CaCl2 [Fm-3m], (110) surface, 9.4 Å film by rev-vdW-DF2 -> surface energy 0.41 J/m^2